Formula & Symmetry & Method & V/N [Å3/atom] \\
\hline
Ce₂O₂S & P-3m1, No. 164 & DFT (PBEsol) & 17.7 \\
MgBeZn₂Se₄ & Aem2, No. 39 & DFT (PBEsol) & 21.8 \\
HfPdAgAl & P-42m, No. 111 & DFT (r2SCAN) & 16.9 \\
In₂BP₂As & Cm, No. 8 & DFT (PBEsol) & 20.7 \\